r2SCAN gives O transport along the Σ9 (221) symmetric [1-10]-tilt grain boundary in face-centered cubic Ir (remark: this method missed its lab check) a segregation energy from its most stable site in bulk Ir (negative if bound) of -0.85 eV.